First-principles data

| compound | symmetry | functional | E_f [eV/atom] | lab value |
|---|---|---|---|---|
| trigonal CsRbZn2As2 | P-3m1 | DFT (r2SCAN) | -0.6 | - |
| tetragonal Pd5InP | P4/mmm | DFT-PBEsol | -0.6 | - |
| hexagonal Ni2Ge (dinickel germanide) | P6_3/mmc | optPBE-vdW | -0.2 | Ni2Ge (Pnma): formation enthalpy = -110.1 kJ/mol |
| WMoSiGe3 | Cm | DFT (r2SCAN) | -0.1 | - |